CHGNet 0.3.0 (machine-learned potential) gives Ni1 Pt1 V1 [Imm2, no. 44] (biaxially strained by -3.6% in the (010) plane) a mean atomic volume of 13.0 Å3/atom.